Computed values

Compound; Symmetry; Method; Result
TiTa3Nb; C2/m; r2SCAN; "worst-axis ρ_0λ 8.15 ×10⁻¹⁶ Ω m²; spin polarization of the current 13 %"
La11Co4Ga9; Cmmm; r2SCAN; worst-axis ρ_0λ 51.3 ×10⁻¹⁶ Ω m²